Calculated properties

Formula & System & Theory & Internuclear distance of the scissile In–O bond to the leaving group [angstrom] & Magnitude of the unstable-mode frequency [1/cm] \\
\hline
the transition state in the aqueous cleavage of the In-O bond of InCl2(H2O)-OIn(OH)2(H2O) (a cluster model of In2O3) by acid hydrolysis with H3O⁺ & 3 further explicit waters, etchant at 1 mol/L, hydrolysis; at this point: In-O breaks & B3LYP-D4/C-PCM & 3.032 & 96 \\